First-principles data

Formula  Symmetry  Theory  Result
Pd2SrF6  C2/m, #12  r2SCAN+rVV10  energy above hull 137 meV/atom; cohesive energy 4.04 eV/atom; density 4.90 g/cm³
NaPb2PuCl8  P2/m  r2SCAN+rVV10  energy above hull 68 meV/atom; cohesive energy 3.65 eV/atom; density 4.47 g/cm³; formation energy with spin-orbit coupling -1.798 eV/atom